We ran HSE06 on r2SCAN geometries on an In atom (bonded to 5 O; 3.99 Å from the defect) at interstitial H (charge -1; as a hydroxyl; nearest metals Zn at 2.7 Å, In at 2.8 Å, Ga at 2.8 Å, In at 3.0 Å and Zn at 3.1 Å) in low-density amorphous InGaZnO4 (5.24 g/cm³) (remark: such values missed their lab check, which had only other elements; a learned potential made the glass; metals trap two of the electrons, and in HSE06 such forms are almost never as stable as charge +1; includes a lasting rearrangement of the glass; the sign means little, as η is near 1) and found that its quadrupole coupling C_Q of ¹¹⁵In is -196 MHz.
When an In atom (bonded to 6 O at 2.04 to 2.29 Å) in amorphous 4:2:3 indium-gallium-zinc oxide (undefected host, quenched structure no. 4) is calculated with HSE06 on r2SCAN geometries (remark: such values missed their lab check, which had only other elements; a learned potential made the glass), the quadrupole coupling C_Q of ¹¹⁵In is -298 MHz.
When an In atom (bonded to 5 O at 2.03 to 2.40 Å) in a-In-Zn-O (cation ratio In:Zn = 1:1) (undefected host, quenched structure no. 2) is calculated with LAK on r2SCAN geometries (remark: such values missed their lab check, which had only other elements; a learned potential made the glass), the quadrupole coupling C_Q of ¹¹⁵In is 229 MHz.
When an In atom (bonded to 6 O; 2.59 Å from the defect) at interstitial H (charge +1; as a hydroxyl; nearest metals In at 2.6 Å, In at 2.6 Å, Zn at 2.7 Å, Zn at 2.8 Å and Zn at 3.0 Å) in a-In-Zn-O (cation ratio In:Zn = 2:1) is calculated with LAK on r2SCAN geometries (remark: such values missed their lab check, which had only other elements; a learned potential made the glass; includes a lasting rearrangement of the glass; the sign means little, as η is near 1), the quadrupole coupling C_Q of ¹¹⁵In is -155 MHz.
We ran HSE06 on r2SCAN geometries on an In atom (bonded to 6 O; 2.43 Å from the defect) at interstitial H (charge -1; as a hydroxyl; nearest metals In at 2.3 Å, In at 2.4 Å, In at 2.4 Å, In at 2.8 Å and In at 2.9 Å) in amorphous 3:1:2 indium-gallium-zinc oxide (remark: such values missed their lab check, which had only other elements; a learned potential made the glass; it may ionize in a larger cell; metals trap two of the electrons, and in HSE06 such forms are almost never as stable as charge +1) and found that its quadrupole coupling C_Q of ¹¹⁵In is -232 MHz.
When an In atom (bonded to 5 O; 2.88 Å from the defect) at interstitial H (charge +1; as a hydroxyl; nearest metals Zn at 2.6 Å, In at 2.7 Å, In at 2.7 Å, In at 2.9 Å and Zn at 2.9 Å) in amorphous In-Ga-Zn oxide (In:Ga:Zn = 5:1:6) is calculated with LAK on r2SCAN geometries (remark: such values missed their lab check, which had only other elements; a learned potential made the glass), the quadrupole coupling C_Q of ¹¹⁵In is -217 MHz.
We ran LAK on r2SCAN geometries on an In atom (bonded to 5 O; 3.26 Å from the defect) at interstitial H (charge +1; as a hydroxyl; nearest metals Zn at 2.4 Å, Zn at 2.4 Å, Zn at 2.5 Å, Zn at 2.9 Å and Zn at 2.9 Å) in a-In-Zn-O (cation ratio In:Zn = 1:3) (remark: such values missed their lab check, which had only other elements; a learned potential made the glass) and found that its quadrupole coupling C_Q of ¹¹⁵In is 240 MHz.
We ran r2SCAN meta-GGA on an In atom (bonded to 6 O at 2.07 to 2.35 Å) in a-In-Ga-O (cation ratio In:Ga = 3:1) (undefected host, quenched structure no. 1) (remark: such values missed their lab check, which had only other elements; a learned potential made the glass) and found that its quadrupole coupling C_Q of ¹¹⁵In is 233 MHz and its field-gradient asymmetry η is 0.74.
When an In atom (bonded to 5 O; 3.76 Å from the defect) at an O vacancy holding one H (charge +1; as H on metal; the missing O was bonded to 3 In; nearest metals In at 2.0 Å, In at 2.2 Å, In at 2.5 Å, In at 3.2 Å and In at 3.7 Å) in a-In2O3 is calculated with HSE06 on r2SCAN geometries (remark: such values missed their lab check, which had only other elements; a learned potential made the glass; the sign means little, as η is near 1), the quadrupole coupling C_Q of ¹¹⁵In is -207 MHz.
We ran LAK on r2SCAN geometries on an In atom (bonded to 6 O; 3.64 Å from the defect) at an O vacancy holding one H (charge +1; as H on metal; the missing O was bonded to 1 Ga and 2 Zn; nearest metals Zn at 1.9 Å, Ga at 1.9 Å, Zn at 2.3 Å, Zn at 3.5 Å and In at 3.6 Å) in amorphous 1:1:4 indium-gallium-zinc oxide (remark: such values missed their lab check, which had only other elements; a learned potential made the glass) and found that its quadrupole coupling C_Q of ¹¹⁵In is -153 MHz.
When an In atom (bonded to 5 O and 1 H; to 6 O without the defect; 2.00 Å from the defect) at an O vacancy holding two H (charge +2; as one H on metal and a hydroxyl; the missing O was bonded to 2 In and 1 Ga; nearest metals Ga at 1.9 Å, In at 2.1 Å, In at 2.2 Å, Ga at 3.2 Å and Ga at 3.2 Å) in amorphous In-Ga-Zn oxide (In:Ga:Zn = 1:3:2) is calculated with r2SCAN meta-GGA (remark: such values missed their lab check, which had only other elements; a learned potential made the glass; the sign means little, as η is near 1), the quadrupole coupling C_Q of ¹¹⁵In is -178 MHz and the field-gradient asymmetry η is 0.99.
We ran LAK on r2SCAN geometries on an In atom (bonded to 5 O; to 6 O without the defect; 2.29 Å from the defect) at an O vacancy holding one H (charge -1; as H on metal; the missing O was bonded to 3 In and 1 Ga; nearest metals Ga at 1.6 Å, In at 1.7 Å, In at 2.3 Å, In at 2.5 Å and Ga at 3.7 Å) in amorphous 3:2:1 indium-gallium-zinc oxide (remark: such values missed their lab check, which had only other elements; a learned potential made the glass; it may ionize in a larger cell; metals trap two of the electrons, and in HSE06 such forms are almost never as stable as charge +1) and found that its quadrupole coupling C_Q of ¹¹⁵In is -210 MHz.